Q: What does PBE+D4 give for a substitutional Si impurity in fcc aluminum (1-in-27 replacement) (remark: doubtful: the k-mesh, or the interpolation on it, may be too coarse)?
A: The density of states within about 0.4 eV of the Fermi level is 0.440 states/eV per atom.